Computed values

Within DFT-r2SCAN, Sr2Al2O5 (Pbca) is found to have a shear modulus of 51 GPa and an E of 129 GPa.

Within DFT-r2SCAN, B20 PdAl is found to have a shear modulus of 73 GPa and an E of 191 GPa.

CuCd2GaTe4 (I-4, #82) was studied in r2SCAN+rVV10, where its shear modulus equals 19 GPa and its E equals 51 GPa.

pyrochlore La2Ce2O7 was studied in r2SCAN+rVV10, where its shear modulus equals 66 GPa and its E equals 171 GPa.

Mn2Sn3O8 (P63mc) was studied in r2SCAN+U, where its shear modulus equals 49 GPa and its E equals 130 GPa.

Within DFT-r2SCAN, Cu10In7 (C2/m, #12) is found to have a shear modulus of 48 GPa and an E of 125 GPa.

Sc3VO6 (Ibca, #73) was studied in r2SCAN+U, where its shear modulus equals 86 GPa and its E equals 224 GPa.

rock-salt ThN (Fm-3m) was studied in DFT-PBEsol, where its shear modulus equals 91 GPa and its E equals 237 GPa.

Ag2MnGeSe4 (I-4) was studied in DFT-r2SCAN, where its shear modulus equals 14 GPa and its E equals 37 GPa.

Within r2SCAN+U, MgGaVO4 (P4_122, #91) is found to have a shear modulus of 95 GPa and an E of 244 GPa.

Within r2SCAN+rVV10, Y5Te7 (C2/m, #12) is found to have a shear modulus of 27 GPa and an E of 69 GPa.

CuIn3P2Te2 (P-4m2, #115) was studied in r2SCAN+rVV10, where its shear modulus equals 27 GPa and its E equals 70 GPa.